Computed values

N12 run on rhombohedral InGa4N2As3 [R3m], +1.2% [11-20] uniaxial strain finished: energy relative to the unstrained structure = 0.046 meV/atom, stress along the uniaxial loading direction (positive for tension) = 0.413 GPa